Computed values

With r²SCAN+U, we obtain for CrV(PO4)2F2 [P-1] a depth of the opposite-spin VBM below the overall VBM of 1.03 eV and a CBM offset between the two spin channels of 0.15 eV.
With r²SCAN+U, we obtain for Na$_{2}$NpO$_{3}$ [C2/m] a depth of the opposite-spin VBM below the overall VBM of 1.88 eV and a CBM offset between the two spin channels of 0.50 eV.
With r²SCAN+U, we obtain for NiInGaF6 [P312] a depth of the opposite-spin VBM below the overall VBM of 0.09 eV and a CBM offset between the two spin channels of 0.37 eV.
With r²SCAN, we obtain for EuLuSi$_{4}$N$_{7}$ [P6$_{3}$mc] a depth of the opposite-spin VBM below the overall VBM of 2.50 eV and a CBM offset between the two spin channels of 0.25 eV.